First-principles data

When a Zn atom (bonded to 4 O at 1.93 to 2.02 Å) in amorphous In-Zn-O with In:Zn = 1:3 (quenched, defect-free, sample ID 5) is calculated with LAK on r²SCAN geometries (remark: such values missed their lab check; a learned potential made the glass), the ⁶⁷Zn NMR quadrupolar coupling parameter C_Q is 29.9 MHz.